At the r2SCAN level, Mg$_2$Zn$_3$Al$_2$ (100) (C2/m) (9.1 Å slab) shows a work function of 3.90 eV.
According to r2SCAN+SOC, Ta$_4$GaGeC$_2$ (11$\bar{2}$0) (P$\bar{6}$m2) (4.7 Å slab) (remark: doubtful: the k-mesh, or the interpolation on it, may be too coarse) has a work function of 4.06 eV.
At the optPBE-vdW level, Pb on the Cr site (PbCr) (next to 2 Br and 4 Te) in a sheet of Cr$_2$Te$_2$BrI (on 1 of 12 sublattice sites) (remark: doubtful) shows a work function of 5.65 eV.
At the HSE06 level, CsK$_2$Au$_2$ (100) (Cmc2$_1$) (10.3 Å slab) shows a work function of 2.12 eV.